Calculated properties

r²SCAN+rVV10 gives gadolinium-doped wurtzite GaN (16.7% of cation sites) ((0001) film at 0% biaxial strain, one quasi-random Ga40Gd8N48 cell) an effective coordination number (ECN) of Ga of 4.0, a mean bond length at Ga sites of 1.960 angstrom, an effective coordination number (ECN) of Gd of 4.0, a mean bond length at Gd sites of 2.244 angstrom, an effective coordination number (ECN) of N of 3.7 and a mean bond length at N sites of 1.978 angstrom. r²SCAN+rVV10 gives GaN in the flat-layer P6_3/mmc-type hexagonal structure (planarity imposed), 16.7% of cation sites occupied by Sc (clamped to the wurtzite phase's (0001) plane at +1% biaxial strain, one quasi-random Ga40Sc8N48 cell) an effective coordination number (ECN) of Ga of 3.1, a mean bond length at Ga sites of 1.874 angstrom, an effective coordination number (ECN) of Sc of 4.1, a mean bond length at Sc sites of 2.055 angstrom, an effective coordination number (ECN) of N of 3.2 and a mean bond length at N sites of 1.895 angstrom.